DFT results

BiZnCa<sub>2</sub>N (space group P4/mmm) was studied in r²SCAN, where its Ca 3d contribution to N(E<sub>F</sub>) in states per eV per Ca atom equals 0.067, its Zn 3d contribution to N(E<sub>F</sub>) in states per eV per Zn atom equals 0.003, its Bi 6s contribution to N(E<sub>F</sub>) in states per eV per Bi atom equals 0.003, its Bi 6p contribution to N(E<sub>F</sub>) in states per eV per Bi atom equals 0.25 and its N 2p contribution to N(E<sub>F</sub>) in states per eV per N atom equals 0.021.